| Compound | System | Theory | Remark | Energy relative to the polar orthorhombic Pca2_1 phase [meV per formula unit] |
|---|---|---|---|---|
| monoclinic (P21/c) ZrO2 with Y on 18.8% of the cation sites and compensating vacancies on 4.69% of the O sites | stress-free, one quasi-random Zr26Y6O61 cell | HSE06 on r2SCAN+rVV10 geometries | not checked against measurements; the polar phase is strongly distorted; a more distorted form of the stress-free polar phase is lower | -36.4 |
| P21/c ZrO2 with 12.5% of the cations replaced by La and 12.5% by Nb | no applied stress, one SQS realization with cell contents Zr24La4Nb4O64 | LDA | not checked against measurements; the polar phase is strongly distorted | 8.7 |
| tetragonal (P42/nmc) ZrO2 with uncompensated O vacancies on 1.56% of the O sites | Zr32O63 supercell, zero stress | HSE06 on r2SCAN+rVV10 geometries | the same calculation in r2SCAN+rVV10 missed its lab check | 28.6 |
| Al-doped antipolar orthorhombic Pbca Hf0.5Zr0.5O2 with 6.25% Al on the cation sites and 1.56% charge-compensating O vacancies on the O sites | no applied stress, one SQS realization with cell contents Hf15Zr15Al2O63 | HSE06 on r2SCAN+rVV10 geometries | not checked against measurements | 8.0 |
| P21/c HfO2 with 6.25% of the cations replaced by Cd, charge-balanced by O vacancies at 3.12% site concentration | no applied stress, one SQS realization with cell contents Hf30Cd2O62 | HSE06 on r2SCAN+rVV10 geometries | not checked against measurements | -60.0 |
| t-phase Hf0.5Zr0.5O2 (P42/nmc) doped with 6.25% Sc (cation-site basis) and 3.12% F (anion-site basis) | no applied stress, one SQS realization with cell contents Hf15Zr15Sc2O62F2 | r2SCAN+rVV10 | this method missed its lab check | 57.4 |
| Gd-doped orthorhombic Pbcn HfO2 with 6.25% of cation sites doped and charge-compensating O vacancies on 1.56% of O sites | no applied stress, one SQS realization with cell contents Hf30Gd2O63 | PBEsol | not checked against measurements | 83.3 |
| P21/c HfO2 with 6.25% of the cations replaced by Gd and 6.25% by Ta | no applied stress, one SQS realization with cell contents Hf28Gd2Ta2O64 | LDA | not checked against measurements | -39.7 |